crystal & space group & case & method & remark & result \\
\hline
HfZrO$_{4}$ (hafnium zirconate) & #7 & $\mathrm{Ti_{Hf}}$–$\mathrm{Y_{Zr}}$ complex, polar orthorhombic phase, Hf and Zr in alternate (001) planes, charge 0, spin 1/2, about C1 symmetry & PBEsol on HSE06 geometries & a lower, rearranged state exists & total hafnium spin population 0.00 electrons; total oxygen spin population 1.04 electrons; total titanium spin population -0.03 electrons; total yttrium spin population 0.00 electrons; total zirconium spin population -0.01 electrons \\
hydroxylated monoclinic HfO2(001), with 7.6 bridging OH per nm² & - & N atom (in C4H13HfN2O; bonded to 2 C and Hf; one of 2 alike) of the adsorbed product of the step O-Hf(NMe2)3* + H2O → O-Hf(NMe2)2(OH)* + HNMe2 (earlier: Hf(NMe2)4 binds at O-H and loses NMe2 as HNMe2), coverage 0.95 per nm² & r2SCAN ΔSCF on r2SCAN+rVV10 geometries & its lab check passed, but had no case like this; the product may have lower forms & N 1s binding energy (referenced to the vacuum level of the adsorbate-free surface, calibrated to one measured line) 402.46 eV \\
single interstitial Ba atom in a-Si$_{2}$N$_{2}$O & - & charge +2, Fermi level at mid-gap, mean over cells' lowest sites & r2SCAN+rVV10 on r2SCAN geometries & not checked against measurements; a learned potential made the glass & solution energy relative to bulk Ba -2.04 eV; solution energy with a gas-phase Ba atom as reference -4.23 eV \\
hexagonal gallium(III) nitride & - & $\mathrm{Cd_{Ga}}$–$\mathrm{Sc_{Ga}}$ complex, charge 0, spin 1/2, about Cs symmetry, nucleus: Ga with 4 N at 1.93 to 1.95 Å, 1.95 Å from the atom with the most spin & HSE06 & - & ⁶⁹Ga nuclear quadrupole coupling eQV_zz/h 14.9 MHz; asymmetry parameter η 0.22; integrated spin magnetization in the atom's Voronoi volume -0.006 electrons; s-orbital spin population in the atom's PAW sphere -0.005 electrons; p-projected spin magnetization within the atom's PAW sphere -0.009 electrons; d-projected spin magnetization within the atom's PAW sphere 0.007 electrons \\
a free-standing (100) film of 6 cation layers cut from α-PbO2-type (Pbcn) TiO2 & - & indexed on a 4.5 × 5.5 × 4.9 Å cell, with 1 HF taken up on each face per 27 Å² cell & r2SCAN+rVV10 & not checked against measurements & surface stress along the 4.88 Å cell edge (tensile positive) -3.46 N/m; surface stress σ$_{s}$ perpendicular to the 4.88 Å cell vector (negative if compressive) -0.83 N/m; abs. shear surface stress (along the 4.88 Å cell axis) 0.00 N/m \\
amorphous Ga$_{2}$O$_{3}$ network & - & reaction Ga-O + NH3 → Ga-NH2 + H-O of one molecule with one Ga-O bond, at the bond with the lowest transition state found & r2SCAN+rVV10 & barely checked against measurements; a learned potential made the glass; probably about 0.2 eV too low, to judge by coupled cluster on molecules; the search is unsure in glasses with a metal; the attacked bond doesn't fully break & reaction barrier measured from the molecule's most stable state beside the bond 0.85 eV \\
lone H atom on free-standing graphene with a 90°-rotated C-C bond (Stone-Wales defect) & - & - & transition-state theory on HSE06-D3(BJ) on r2SCAN+rVV10 geometries & not checked against measurements; bonds of the sheet break open; the atom probably desorbs more easily than it passes; rough, by a factor of ten or more; no tunnelling & log10 k (k in s⁻¹) for crossing the sheet's penetration barrier at 25 °C, starting from the landing site -37.6; log10 k (k in s⁻¹) for crossing the sheet's penetration barrier at 400 °C, starting from the landing site -9.2 \\
zinc-blende ZnS & - & point defect $\mathrm{Ti_{Zn}}$, net spin 0 μB at charge +2 and 1 μB at charge +1 & DD-r2SCAN & such values missed their lab check & Franck–Condon shift d$_{FC}$ in charge state +2, from the geometry of charge state +1 0.50 eV; Huang–Rhys factor S for relaxation in charge state +2 from the geometry of charge state +1 16; effective phonon energy at charge +2, +2/+1 configuration coordinate 30 meV; Franck–Condon shift d$_{FC}$ in charge state +1, from the geometry of charge state +2 0.52 eV; Huang–Rhys factor S for relaxation in charge state +1 from the geometry of charge state +2 16; effective phonon energy at charge +1, +2/+1 configuration coordinate 30 meV \\
zinc-blende gallium(III) arsenide & - & $\mathrm{Si_{As}}$–$\mathrm{Li_{i}}$ complex, charge 0, atom: Li with 1 Si at 2.46 Å, 3 As at 2.52 Å and 6 Ga at 2.80 to 2.91 Å, part of the defect & r2SCAN ΔSCF & such values missed their lab check, which had only other elements; one k-point can split like atoms by about 0.3 eV & Li 1s core-level shift with respect to Li_Ga in the -2 charge state 2.62 eV; initial-state contribution to the Li 1s core-level shift relative to substitutional Li on the Ga site in charge state -2 2.55 eV; Li 1s XPS shift due to final-state effects (referenced to lithium substituting for gallium in the -2 charge state) 0.07 eV \\
amorphous Al$_{3}$O$_{3}$N network & - & reaction Al-O + HBr → Al-Br + H-O of one molecule with one Al-O bond, at one 1.95 Å bond picked for a low transition state, with the attacked Al bonded to 4 O and 1 N, and the leaving O to 3 Al at angles of 109° and 138° to the bond & r2SCAN+rVV10 & this method missed its lab check on reaction energies; a learned potential made the glass; other bonds change too; the search is unsure in glasses with a metal; the molecule falls apart with no barrier & reaction free energy ΔG (T = 25 °C, p = 1 bar for each gas) 1.91 eV; reaction free energy ΔG (T = 400 °C, p = 1 bar for each gas) 2.52 eV; reaction free energy ΔG (T = 900 °C, p = 1 bar for each gas) 3.31 eV \\
Al(CH3CH(CH2)CH3)3 adsorbed on Al-terminated θ-CuAl2(001) precovered with 1.6 dmap per nm² & - & 1.83 nm² cell, dmap: 1-dimethylamino-2-propoxide & rev-vdW-DF2 & this method missed its lab check on clean surfaces; the layer rearranges into a higher form than its reference, and a lower one may exist; an adsorbed state may be short-lived; it may split as it lands & adsorption energy, with more negative values meaning stronger binding -1.04 eV; weakening of adsorption relative to the clean surface (positive if weaker) 0.28 eV \\
tetragonal IrO$_{2}$ (iridium dioxide) & #136 & one extra Sn atom, having taken the site of one Ir, which it pushed off & r²SCAN & - & Bader charge on Sn 2.59 e; atomic magnetic moment of tin 0 Bohr magnetons; V$_{rel}$ 18.0 Å^3; d$_{min}$(Sn-O) 1.96 Å \\
amorphous phase of In-Ga-Zn-O with 1:2:1 cation stoichiometry & - & Zn atom (bonded to 4 O; 3.45 Å from the defect) at an O vacancy (charge 0; the missing O was bonded to 2 Ga and 1 Zn; nearest metals Ga at 1.6 Å, Ga at 1.9 Å, Zn at 2.6 Å, Ga at 3.0 Å and Ga at 3.1 Å) & LAK on r2SCAN geometries & such values missed their lab check; a learned potential made the glass & ⁶⁷Zn C_Q -37.8 MHz \\
cubic zinc telluride & - & $\mathrm{Cl_{Te}}$–$\mathrm{H_{i}}$ complex, in its lowest form at each charge & r²SCAN & the pair may not be bound; not checked against measurements & lowest of the three principal elastic dipole components, charge +2, Fermi level pinned to the VBM (positive = lattice dilation) 7.2 eV; intermediate principal value of the force dipole tensor (elastic dipole, positive for dilation of the crystal) in the +2 charge state, E$_{F}$ at the valence band top 8.4 eV; largest elastic dipole eigenvalue at charge +2, Fermi energy at the valence-band maximum (positive if the lattice expands) 9.2 eV \\
diamond cubic elemental silicon & #227 & $\mathrm{Se_{Si}}$–$\mathrm{Sn_{Si}}$ complex, net spin 0 μB at charge +2 and 1 μB at charge +1 & HISS & such values missed their lab check & FWHM at 0 K of the luminescence from electron capture by a centre of charge +2 0.06 eV; PL band width W(0 K) for hole capture by the +1 state 0.07 eV \\
gaseous SbMe2(OiPr) & - & name: isopropoxodimethylantimony & B2GP-PLYP-D3(BJ)//ωB97X-D3(BJ) & not checked against measurements; the ion is at best metastable & electron affinity (adiabatic) -0.24 eV; VDE of the anion 0.39 eV \\